Calculations on HfCl4 adsorbed on SiOCH, modeled as methylated amorphous SiO2 with 2.8 Si-CH3 and 1.4 OH per nm² (1.45 nm² cell) with transition-state theory on HSE06-D3(BJ)//r²SCAN+rVV10 (remark: not checked against measurements; one patch of a glass that a learned potential made; the slab may have a lower form) yield an Arrhenius activation energy for molecular desorption (250 °C) of 0.98 eV, a log10 of the molecular desorption rate constant in s⁻¹ at 150 °C of 5.1, a log10 of the molecular desorption rate constant in s⁻¹ at 250 °C of 7.3, a log10 of the molecular desorption rate constant in s⁻¹ at 350 °C of 8.8 and a log10 of the molecular desorption rate constant in s⁻¹ at 450 °C of 9.9.

With transition-state theory on r²SCAN+rVV10, we obtain for tetrakis(ethylmethylamido)hafnium adsorbed on a full inhibitor layer of bis(dimethylamino)dimethylsilane (bound by SiMe2(NMe2)2 → SiC6H17N2* + ½ H2; 1.9 per nm²), less one molecule per cell, on bare ruthenium(0001) (1.57 nm² cell) (remark: not checked against measurements; with estimated vibrations) an Arrhenius activation energy for molecular desorption (250 °C) of 1.31 eV, a base-10 logarithm of the Arrhenius A factor for non-dissociative desorption in s⁻¹ at 250 °C of 20.4, a log10 of the molecular desorption rate constant in s⁻¹ at 150 °C of 4.8, a log10 of the molecular desorption rate constant in s⁻¹ at 250 °C of 7.8 and a log10 of the molecular desorption rate constant in s⁻¹ at 350 °C of 9.8.

With transition-state theory on ωB97M-V//r²SCAN+rVV10, we obtain for Si3H8 adsorbed on a-Si3N4 with 4.3 NH2/nm² and 4.3 NH/nm² (1.16 nm² cell) (remark: not checked against measurements; one patch of a glass that a learned potential made; the slab has a lower form) an Arrhenius activation energy for molecular desorption (250 °C) of 0.59 eV, a log10 of the molecular desorption rate constant in s⁻¹ at 150 °C of 10.0, a log10 of the molecular desorption rate constant in s⁻¹ at 250 °C of 11.4, a log10 of the molecular desorption rate constant in s⁻¹ at 350 °C of 12.3 and a log10 of the molecular desorption rate constant in s⁻¹ at 450 °C of 12.9.